First-principles data

Calculations on K2Cr2SnS6 (space group C2/m) with r²SCAN yield a net spin moment of 0.0 μB per atom.